DFT results

TaSi2 (space group P6_222), isolated 2.4 nm thick (0001) slab, 11 atomic layers; PBEsol + non-self-consistent spin-orbit coupling on rescaled r²SCAN geometries; density of states at the Fermi level: 0.532 states/(eV atom)
the first transition state in the aqueous cleavage of the Si-O bond of Si(OH)3-OAs(OH)2 (a cluster model of arsenic-doped oxide) by H3PO4 with H3O⁺, 3 further explicit waters, etchant at 1 mol/L, its parts already together, associative path; at this point: Si-O forms and H transfer; B3LYP-D4/C-PCM; Si-O distance (bond to the leaving group): 1.651 Å; magnitude of the imaginary frequency: 453 cm-1; Si-O distance (forming bond): 1.927 Å; angle between the forming bond and the bond to the leaving group: 86 degrees
ordered Ge0.25Si0.75 (space group P-4m2), copper incorporated on the silicon sublattice (Cu_Si), an ordered alloy, on the 2g site with 2 Si + 2 Ge neighbours at a mean 2.38 Å; DD-RSH-CAM (remark: may be too deep; less sure for a partly filled d or f shell; a charge may not be stable; this method missed its lab check); transition level below conduction band (-1/-2): 0.02 eV
hexagonal GaN, cadmium incorporated on the gallium sublattice paired with cadmium incorporated on the gallium sublattice (Cd_Ga–Cd_Ga), charge -1, spin 1/2, about Cs symmetry, nucleus: Ga with 4 N at 1.89 to 1.95 Å, 1.89 Å from the atom with the most spin, mean of 2 alike; HSE06 hybrid DFT (remark: the isotropic part lacks core polarization); principal ⁶⁹Ga hyperfine value (smallest in size): -80.4 MHz; principal ⁶⁹Ga hyperfine value (middle in size): -81.5 MHz; principal ⁶⁹Ga hyperfine value (largest in size): -85.3 MHz